{"formula": "Ag₄Ge₂S₄TeSe", "sg": "#8", "xc": "r²SCAN", "highest phonon frequency at q = 0 for the cell used in the calculation [cm^-1]": 404.1, "mixing energy relative to Ag₂GeS₂Se and Ag₂GeS₂Te in the Cmc21 structure [meV per atom]": 3.196}
{"formula": "SrCaMnSeO₆", "sg": "#82", "xc": "PBEsol", "remark": "not the ground state", "highest phonon frequency at q = 0 for the cell used in the calculation [cm^-1]": 632.5, "highest spin magnetic moment among all atomic sites [Bohr magnetons]": 2.547}
{"formula": "MgGeZn₂SO₃", "sg": "#25", "xc": "HSE06", "highest phonon frequency at q = 0 for the cell used in the calculation [cm^-1]": 640.2}
{"formula": "Be₂SeS", "sg": "#65", "xc": "HSE06", "highest phonon frequency at q = 0 for the cell used in the calculation [cm^-1]": 606.0, "mixing energy relative to BeS and BeSe in the P42/mnm structure [meV per atom]": 7.645, "harmonic average of the effective mass of holes over crystal directions [mₑ]": 0.579}
{"formula": "hexagonal BaCl₂", "xc": "r2SCAN+D3(BJ)-ATM", "highest phonon frequency at q = 0 for the cell used in the calculation [cm^-1]": 224.4}
{"formula": "InScGaAl₂N₅", "sg": "#8", "xc": "r²SCAN", "highest phonon frequency at q = 0 for the cell used in the calculation [cm^-1]": 743.0, "mixing energy relative to InGa₂Al₂N₅ and InSc₂Al₂N₅ in the Imm2 structure [meV per atom]": 12.68}
{"formula": "Hg₄Br₃Cl₃I₂", "sg": "#42", "xc": "rVV10", "highest phonon frequency at q = 0 for the cell used in the calculation [cm^-1]": 213.9}
{"formula": "CdO", "sg": "#62", "case": "at the lattice parameters of HgO", "xc": "LDA", "highest phonon frequency at q = 0 for the cell used in the calculation [cm^-1]": 617.5}
{"formula": "Cu₂CoCrO₄", "sg": "#12", "case": "(001) biaxial strain, ε = -2.4%", "xc": "PET-OMat-S (machine-learned potential)", "highest phonon frequency at q = 0 for the cell used in the calculation [cm^-1]": 718.4, "total energy per atom referenced to zero strain [meV per atom]": 8.832, "average in-plane stress (σ_xx + σ_yy)/2 (tensile > 0) [GPa]": -5.699}
{"formula": "BeZn2SeS2", "sg": "P3m1", "xc": "PET-OMat-S (machine-learned potential)", "highest phonon frequency at q = 0 for the cell used in the calculation [cm^-1]": 525.3}
{"formula": "Cd2PbHgSTe3", "sg": "Pm", "xc": "HSE06", "highest phonon frequency at q = 0 for the cell used in the calculation [cm^-1]": 255.6}
{"formula": "KCrO₂", "sg": "#63", "xc": "PBEsol", "highest phonon frequency at q = 0 for the cell used in the calculation [cm^-1]": 576.0, "highest spin magnetic moment among all atomic sites [Bohr magnetons]": 2.466}